amorphous HfO2 with 6.7×10¹⁴ OH/cm², reaction O-H* + HfCpCl3 → O-HfCl3* + CpH (HfCpCl3 = trichloro(cyclopentadienyl)hafnium) at a full inhibitor layer of butanethiol (bound by BuSH + OH* → C4H9S* + H2O; 3.3 per nm²), less one molecule per cell,, lateral cell area 1.19 nm², under 10 Pa of gas by transition-state theory on r²SCAN+rVV10 (remark: not checked against measurements; one patch of a glass that a learned potential made; with estimated vibrations) → log10 of the attempt frequency for reaction from the adsorbed state in s⁻¹ at 250 °C 12.6, log10[k(250 °C)/s⁻¹] for the adsorbed precursor state reacting -2.3
clean tungsten (110) surface, reaction HfCl4 → HfCl3* + Cl* at a full inhibitor layer of (tert-butyl)(dimethylamino)dimethylsilane (bound by SiMe2(tBu)(NMe2) → SiC8H20N* + ½ H2; 2.0 per nm²), less one molecule per cell,, surface cell area 1.48 nm² by rev-vdW-DF2//r²SCAN+rVV10 (remark: not checked against measurements) → ETS relative to the separated reactants -2.55 eV, barrier height measured from the adsorbed state 0.46 eV, TS energy on the inhibited surface relative to that on the uninhibited surface, each at its best site 0.07 eV, reaction energy to the adsorbed products, relative to the separated reactants -2.63 eV
bare TiN(100) surface, reaction [C3H4F3S]* + Ru(EtCp)2 → EtCp* + [C3H4F3S]Ru(EtCp) (Ru(EtCp)2 = bis(ethylcyclopentadienyl)ruthenium) at a full inhibitor layer of CF3C2H4SH (bound by CF3C2H4SH → C3H4SF3* + ½ H2; 5.6 per nm²), less one molecule per cell,, lateral cell area 1.78 nm², under 10 Pa of gas by transition-state theory on optB88-vdW//r²SCAN+rVV10 (remark: not checked against measurements; from a constrained structure, not a true saddle; the final products' energy is unknown; with estimated vibrations) → log₁₀ of the net reaction rate per surface site (s⁻¹) at 150 °C, side reactions ignored -64.9, log₁₀ of the net reaction rate per surface site (s⁻¹) at 250 °C, side reactions ignored -52.7, log₁₀ of the net reaction rate per surface site (s⁻¹) at 350 °C, side reactions ignored -44.3
amorphous SiO2 with 4.1×10¹⁴ OH/cm², H2O adsorbed on a full inhibitor layer of octylphosphonic acid (bound by OctPO3H2 + OH* → PC8H18O3* + H2O; 4.1 per nm²), surface cell area 1.45 nm² by ωB97M-V//r²SCAN+rVV10 (remark: r2SCAN+rVV10 missed its lab check on layers' densities and losses; one patch of a glass that a learned potential made; the reference surface relaxed to a lower form; the slab has a lower form) → adsorption energy of the intact molecule, negative when bound -0.87 eV